First-principles data

The band of the Si-O stretch of OH bonded to Si (the lower in wavenumber of 2 such; one mode per cell) at the reacting site after the step O-SiH3* + H2O → O-SiH2(OH)* + H2 (earlier: SiH3(NiPr2) binds at O-H and loses NiPr2 as HNiPr2) on Q³ α-cristobalite SiO2(101) surface (4.9 SiOH nm⁻²) (lateral cell size 1.6 nm²) was studied in GGA-PBEsol (remark: such values missed their lab check in r2SCAN+rVV10; the product may have lower forms), where its harmonic vibrational frequency equals 842 cm^-1.
A loss peak (mostly the Ge-H stretch of GeH bonded to Ge and two Si) in the infrared difference spectrum (after less before, reacting groups only, field normal to the surface, 20 cm-1 line width) of the step H* + H* → H2(g) (at two bonded surface atoms (Ge-H and Ge-H)) on hydrogen-covered silicon (110) (lateral cell size 1.3 nm²) was studied in r2SCAN+rVV10 (remark: the product may have lower forms), where its harmonic vibrational frequency equals 2069 cm^-1.